Simulation summary

| compound | symmetry | functional | remark | phonon-limited electron mean free path at 295 K, calculated as ρλ divided by the phonon-limited resistivity [nm] | current-weighted electron MFP at 295 K [nm] |
|---|---|---|---|---|---|
| Zr3Al | Pm-3m | RPBE + Boltzmann transport | the same calculation in r2SCAN missed its lab check | 4.30 | 4.66 |